First-principles data

clean Cu(111) vs. amorphous SiO2 with 4.1 OH/nm², initial uptake of (cyclopentadienyl)tris(dimethylamido)hafnium after the inhibitor trimethoxy(propyl)silane (100 Pa; a layer with a one-molecule gap in each cell wherever it stays), precursor supplied at 10 Pa / transition-state theory on rev-vdW-DF2//r2SCAN+rVV10 (no better than guessing on published processes) (remark: this method missed its lab check on sticking probabilities; first steps on ideal surfaces, not a film's selectivity; one patch of a glass that a learned potential made; the slab has a lower form; this approach missed its lab check on selectivity; uptake on Cu(111) may be too high) / log10 of the uptake rate on Cu(111) over that on SiO2 (150 °C) -1.6 / log10 of the uptake rate on Cu(111) over that on SiO2 (250 °C) -2.5 / log10 of the uptake rate on Cu(111) over that on SiO2 (350 °C) -3.1